Calculated properties

We ran r2SCAN+D3(BJ)+SOC on the (001) face of WRh3 [Pmmn, No. 59] (film 9.5 angstroms in thickness) and found that its calculated band gap is 0.00 eV.
We ran HSEsol on a (110) film of LaCN2F (about 13 Å thick (on the ordered crystal's own axes)) and found that its calculated band gap is 4.04 eV.
We ran r2SCAN on the (110) surface of HfPdNi [I4mm] (9.3 Å film) and found that its calculated band gap is 0.00 eV.
When nickel disilicide [Fm-3m, No. 225] is calculated with r2SCAN, the calculated band gap is 0.00 eV.
When the (11-20) surface of HfZr2SiC4 [P3m1] (3.4 Å film) is calculated with HSE06, the calculated band gap is 1.69 eV.
When InAl3BP5 [Cm] is calculated with PBE0, the calculated band gap is 1.76 eV.
We ran rev-vdW-DF2 on a sheet of PtSSe [Pm, No. 6] (1 layer thick) and found that its calculated band gap is 1.47 eV.
We ran optB88-vdW on the (100) surface of HfRuPdGa [I-4m2] (4.2 Å film) and found that its calculated band gap is 0.00 eV.
We ran r2SCAN on the (100) face of Pd2AuIn2 [P4/mbm, No. 127] (film 11.1 angstroms in thickness) and found that its calculated band gap is 0.00 eV.
When a (100) film of Pd2In3 (slab thickness of about 11 Å) is calculated with HSE06, the calculated band gap is 0.00 eV.
When the (010) face of V11Cr [Cmmm, No. 65] (film 18.8 angstroms in thickness) is calculated with r2SCAN+rVV10, the calculated band gap is 0.00 eV.
When La3Pt4Ge2 [C2/m] is calculated with r2SCAN+SOC, the calculated band gap is 0.00 eV.